Q: What does PBE0-D3(BJ)/SMD//B3LYP-D4 give for the reaction between H3PO4 and Ge(OH)(GeH3)2(OGeH3) in aqueous solution giving P(O)(OH)2(OGe(OH)(GeH3)2) and GeH3(OH) (1 M undissociated species in pure water, implicit solvent only) (remark: checked against only a few measurements)?
A: The Gibbs energy of reaction at 25 °C is -19.1 kJ/mol.

Task: estimate the ωB97M-V/C-PCM//B3LYP-D4 result for the reaction of HF with AlCl2(AsH2)(H2O) in water to give AsH3 and AlFCl2(H2O) (1 M undissociated species in pure water, implicit solvent only) (remark: checked against only a few measurements).
Answer: Gibbs energy of reaction at 25 °C -131.0 kJ/mol

Task: estimate the PBE0-D3(BJ)/SMD//B3LYP-D4 result for the aqueous-phase reaction between Si(NH2)3(NHSiF3) and H3PO4 giving SiF3(OP(O)(OH)2) and Si(NH2)4 (1 M undissociated species in pure water, implicit solvent only) (remark: checked against only a few measurements).
Answer: Gibbs energy of reaction at 25 °C 7.6 kJ/mol

Task: estimate the r2SCAN-D4/SMD//B3LYP-D4 result for the reaction S(O)2(OH)(OOH) + [SiH2(OH)(BH3)]⁻ → H2SO4 + [SiH2(OH)(OBH3)]⁻ in aqueous solution (1 M undissociated species in pure water, implicit solvent only) (remark: checked against only a few measurements).
Answer: Gibbs energy of reaction at 25 °C -483.1 kJ/mol

Q: What does DLPNO-CCSD(T)/CBS//B3LYP-D4 plus ωB97M-V/SMD solvation give for the reaction of HOCl with SiH2(OH)(AsH2) in water to give HCl and SiH2(OH)(OAsH2) (1 M undissociated species in pure water, implicit solvent only) (remark: checked against only a few measurements)?
A: The Gibbs energy of reaction at 25 °C is -302.1 kJ/mol.

Q: What does PBE0-D3(BJ)/SMD//B3LYP-D4 give for the aqueous reaction H14N6Si4 (SMILES N[Si]1(N)N[SiH2]N[SiH2]N[SiH2]N1) + H3PO4 → Si(NH2)2(OP(O)(OH)2)(NHSiH2NHSiH2NHSiH2NH2) (1 M undissociated species in pure water, implicit solvent only) (remark: checked against only a few measurements)?
A: The Gibbs energy of reaction at 25 °C is -65.7 kJ/mol.

Task: estimate the ωB97M-V/SMD//B3LYP-D4 result for the reaction of H2O2 with AlCl2(AsH2)(H2O) in water to give H2O and AlCl2(OAsH2)(H2O) (1 M undissociated species in pure water, implicit solvent only) (remark: checked against only a few measurements).
Answer: Gibbs energy of reaction at 25 °C -397.5 kJ/mol and electronic energy of reaction -410.5 kJ/mol

Q: What does ωB97M-V/C-PCM//B3LYP-D4 give for the reaction between SiF3(OSiF3) and H3PO4 in aqueous solution giving SiF3(OP(O)(OH)2) and SiF3(OH) (1 M undissociated species in pure water, implicit solvent only) (remark: checked against only a few measurements)?
A: The Gibbs energy of reaction at 25 °C is 10.7 kJ/mol.

Q: What does ωB97M-V/C-PCM//B3LYP-D4 give for the aqueous reaction S(O)2(OH)(OOH) + H16OSi10 (SMILES O[Si]12[SiH2][SiH]3[SiH2][SiH]([SiH2][SiH]([SiH2]3)[SiH2]1)[SiH2]2) → H2SO4 + H16O2Si10 (SMILES O[Si]12O[SiH2][SiH]3[SiH2][SiH]([SiH2][SiH]([SiH2]3)[SiH2]1)[SiH2]2) (1 M undissociated species in pure water, implicit solvent only) (remark: checked against only a few measurements)?
A: The Gibbs energy of reaction at 25 °C is -522.8 kJ/mol.

Q: What does LC-ωPBE-D3(BJ)/SMD//B3LYP-D4 give for the aqueous reaction HF + H16GeO2Si9 (SMILES [OH][Ge]1([OH])[SiH]2[SiH2][SiH]3[SiH2][SiH]([SiH2]2)[SiH2][SiH]1[SiH2]3) → H17FGeO2Si9 (SMILES [OH][Ge]([OH])([F])[SiH]1[SiH2][SiH]2[SiH2][SiH2][SiH2][SiH]([SiH2]2)[SiH2]1) (1 M undissociated species in pure water, implicit solvent only) (remark: checked against only a few measurements; the continuum hydrates HF too weakly)?
A: The Gibbs energy of reaction at 25 °C is -22.3 kJ/mol.

Q: What does ωB97M-V/C-PCM//B3LYP-D4 give for the reaction of H2O with SiH3(OH) in water to give SiH2(OH)2 and H2 (1 M undissociated species in pure water, implicit solvent only) (remark: checked against only a few measurements)?
A: The Gibbs energy of reaction at 25 °C is -91.5 kJ/mol.

Task: estimate the LC-ωPBE-D3(BJ)/SMD//B3LYP-D4 result for the aqueous reaction H3PO4 + Zr(OH)(OSiH3)3 → Zr(OH)(OSiH3)2(OP(O)(OH)2) + SiH3(OH) (undissociated molecules at 1 mol/L in pure water, no explicit solvent) (remark: checked against only a few measurements).
Answer: Gibbs energy of reaction at 25 °C -5.7 kJ/mol